| Crystal | Space group | System | Method | Remark | Result |
|---|---|---|---|---|---|
| tetragonal rubidium hexaiodopalladate | I4/m | (101) surface plane, thickness t = 19.0 Å | PBEsol | - | ionization energy 5.38 eV |
| Ti$_4$MoBi | C2/m, #12 | (010)-oriented surface, d$_{slab}$ = 3.4 Å | PBEsol | - | density of states within about 0.2 eV of the Fermi level 1.646 states/eV per atom |
| FeCoAl$_2$ | I4$_1$/amd, #141 | nickel dopant on an iron site, 25% Ni doping | PBEsol | - | lattice constant a 5.664 Å; lattice constant c 11.32 Å; mean distance from the doped site to its 8 nearest neighbours 2.477 Å; change in volume per atom -0.049 % |
| Na$_3$VBr$_6$ | C2, #5 | - | PBEsol | - | bulk modulus 11 GPa |
| K2ScTlBr6 | R3 | neutral K vacancy (site 2 of 2), 30-atom cell | PBEsol | - | net spin moment of the cell 1 μB; largest spin moment on one atom 0.203 μB |
| NaMnO$_4$ | P2$_1$/c, #14 | neutral missing oxygen atom (site 4 of 4), cell size N$_{atoms}$ = 24 | PBEsol | - | net spin moment of the cell 2 μB; largest spin moment on one atom 0.658 μB |
| TlCu$_2$BiCl$_6$ | R$\bar{3}$, #148 | lead dopant on a bismuth site, on 1 of 4 sublattice sites | MACE-MPA-0 (machine-learned potential) | doubtful: it relaxed to a cell whose proportions differ from the given one's by over 8% | substitution energy -0.38 eV |
| Ta$_2$W$_2$Se$_7$Te | Pm, #6 | - | rev-vdW-DF2 | - | density of states within about 0.4 eV of the Fermi level 0.489 states/eV per atom |
| L12 NbRu$_3$ | - | nickel dopant on a niobium site, on 1 of 8 sublattice sites | vdW-DF3-opt1 | - | density of states within about 0.4 eV of the Fermi level 1.114 states/eV per atom |
| Au$_8$Ge | I4/mmm, #139 | - | HSE06 | doubtful: it includes the strain energy of another functional's geometry | formation energy 0.05 eV/atom |
| Y2IrSi | C2 | Pt substituting for Ir, 1 in 7 | r²SCAN+SOC | doubtful: it includes the strain energy of another functional's geometry | substitution energy -0.68 eV |
| Sc$_5$CNCl$_7$ | Cm, #8 | dopant pair: middle | MS-B86bl | - | density of states within about 0.4 eV of the Fermi level 0.186 states/eV per atom |
| ordered Ga$_{0.625}$Al$_{0.375}$P | Cm, #8 | neutral missing gallium atom (site 1 of 5), cell size N$_{atoms}$ = 32 | HSE06 | doubtful: the moment doesn't fit the electron count, so bands are partly filled on this k-mesh | calculated widest gap near the Fermi level 1.100 eV; calculated gap between filled and empty levels 0.000 eV; net spin moment of the cell 1.5 μB; largest spin moment on one atom 0.311 μB |
| tetragonal GeP | - | (110)-oriented surface, d$_{slab}$ = 5.0 Å | BEEF-vdW | doubtful: it includes the strain energy of another functional's geometry | surface energy 0.43 J/m2 |
| ordered Mg$_{0.25}$Hg$_{0.75}$Te | Pmn2$_1$, #31 | neutral missing tellurium atom (site 1 of 3), 32-atom cell, μ$_i$ = μ$_i$(pure element) | optB88-vdW | doubtful: it includes the strain energy of another functional's geometry | formation energy 1.10 eV |
| Mg$_3$Rh$_3$Bi | R$\bar{3}$m, #166 | gold dopant on a bismuth site, on 1 of 4 sublattice sites | PBEsol | - | substitution energy -0.21 eV |
| Mg$_2$Pd$_2$In$_3$ | C2/m, #12 | (100)-oriented surface, d$_{slab}$ = 13.7 Å | r²SCAN+SOC | - | work function 4.07 eV |
| CaLaZnIn | F$\bar{4}$3m, #216 | gallium dopant on an indium site, on 1 of 8 sublattice sites | SevenNet-0 (machine-learned potential) | - | substitution energy -0.11 eV |
| ZrS$_2$ | R$\bar{3}$m, #166 | 2D form, 1L nanosheet | vdW-DF3-opt1 | - | electron affinity 5.49 eV |
| PtTeCl$_2$ | - | 2D form | PBEsol | - | ionization energy 6.90 eV |
| Ti2Ga3 | P4/m | (100) surface, 21.7 Å film | r2SCAN | - | density of states within about 0.2 eV of the Fermi level 0.527 states/eV per atom |
| BaWO$_4$ | C2/c, #15 | palladium dopant on a tungsten site, on 1 of 4 sublattice sites | HSE06 | - | lattice constant a 5.637 Å; lattice constant c 12.80 Å; mean distance from the doped site to its 4 nearest neighbours 1.792 Å; change in volume per atom -0.074 % |
| BaSrMgIn | F$\bar{4}$3m, #216 | (110)-oriented surface, d$_{slab}$ = 5.8 Å | r2SCAN | - | mean distance to the nearest neighbour 3.301 Å; distance between the film's outermost nuclei 4.197 Å; shortest distance between two atoms 3.205 Å |
| Y4GeBiTe2 | P2/m | - | r²SCAN+SOC | - | volume 29.1 Å³/atom |